* cubic Pd-Ag compound Pd7Ag [Fm-3m, cubic]: r²SCAN unscreened plasma energy of the conduction electrons 6.31 eV, energy of the lowest plasmon mode 7.71 eV, plasmonic quality factor −ε1/ε2 at 633 nm 0.79, αs (opaque sample) 26 %, luminous transmittance T_lum for a 10 nm thin film 25 %, average interband ε₂ between 800 and 2500 nm 38